{"compound": "Zr2C", "space_group": "P-3m1, #164", "system": "Zr_{i}^{0}, 27-site supercell", "method": "HSE06 hybrid DFT", "N(E) within ~0.4 eV of EF [states/eV per atom]": 0.622}
{"compound": "(110) Co2AlSi surface", "space_group": "P4/mmm, #123", "system": "slab thickness = 7.6 Å", "method": "GGA-PBEsol", "calculated bandgap [eV]": 0.00}